We ran r2SCAN+rVV10 on Ge2OF4 (Cc) and found that its oxygen electric field gradient (Vzz) is 13.4 ×10²¹ V/m², its electric field gradient asymmetry η at the oxygen nucleus is 0.32, its O NQCC (absolute value) is 8.30 MHz and its highest O NQR frequency is 2.44 MHz.
We ran DFT (r2SCAN) on CaInAl (P-6m2) and found that its calcium electric field gradient (Vzz) is 0.10 ×10²¹ V/m², its electric field gradient asymmetry η at the calcium nucleus is 0.00, its Ca NQCC (absolute value) is 0.097 MHz, its highest Ca NQR frequency is 0.021 MHz, its indium electric field gradient (Vzz) is 13.7 ×10²¹ V/m² and its electric field gradient asymmetry η at the indium nucleus is 0.00.
When LaPd4Sn12 (Im-3) is calculated with DFT (r2SCAN), the lanthanum electric field gradient (Vzz) is 0.00 ×10²¹ V/m², the palladium electric field gradient (Vzz) is 1.85 ×10²¹ V/m², the electric field gradient asymmetry η at the palladium nucleus is 0.00, the Pd NQCC (absolute value) is 29.5 MHz, the highest Pd NQR frequency is 8.85 MHz and the tin electric field gradient (Vzz) is 9.96 ×10²¹ V/m².
When Co4Ni (Immm) is calculated with DFT (r2SCAN), the nickel electric field gradient (Vzz) is -1.00 ×10²¹ V/m², the electric field gradient asymmetry η at the nickel nucleus is 0.29, the Ni NQCC (absolute value) is 3.91 MHz and the highest Ni NQR frequency is 1.98 MHz.
When Ti8ON7 (Fm-3m) is calculated with DFT (r2SCAN), the oxygen electric field gradient (Vzz) is 0.00 ×10²¹ V/m².
When Cs6BaO4 (P6_3mc) is calculated with r2SCAN+rVV10, the barium electric field gradient (Vzz) is 3.93 ×10²¹ V/m², the electric field gradient asymmetry η at the barium nucleus is 0.00, the Ba NQCC (absolute value) is 22.4 MHz and the highest Ba NQR frequency is 11.2 MHz.
We ran DFT (r2SCAN) on Rh3Zn2Ga (P4/mmm) and found that its zinc electric field gradient (Vzz) is 0.36 ×10²¹ V/m², its electric field gradient asymmetry η at the zinc nucleus is 0.00, its Zn NQCC (absolute value) is 1.05 MHz, its highest Zn NQR frequency is 0.315 MHz, its gallium electric field gradient (Vzz) is -0.96 ×10²¹ V/m² and its electric field gradient asymmetry η at the gallium nucleus is 0.00.
We ran r2SCAN+rVV10 on C11H13BrN2O2 (P21) and found that its bromine electric field gradient (Vzz) is 8.53 ×10²¹ V/m², its electric field gradient asymmetry η at the bromine nucleus is 0.87, its Br NQCC (absolute value) is 63.6 MHz and its highest Br NQR frequency is 35.6 MHz.